{"formula": "ordered NaBr0.5Cl0.5", "sg": "P4/mmm, #123", "xc": "HSE06@PBE", "computed Eg [eV]": 5.8}
{"formula": "ordered Si0.5Ge0.5", "sg": "Pmma, #51", "case": "(001) face, 5.5 Å film, hydrogen-capped", "xc": "LDA", "computed Eg [eV]": 1.8, "observed": "Si0.5Ge0.5 (alloy, amorphous): optical gap = 1.45 eV (film, hydrogenated a-Si,Ge:H, about 50 at.% Ge, glow discharge, Tauc plot)"}
{"formula": "antifluorite Rb2Se", "sg": "Fm-3m, #225", "xc": "PBE0@PBE", "computed Eg [eV]": 3.4}
{"formula": "H2P2ZrO6", "sg": "P-3m1", "xc": "HSE06", "computed Eg [eV]": 6.1}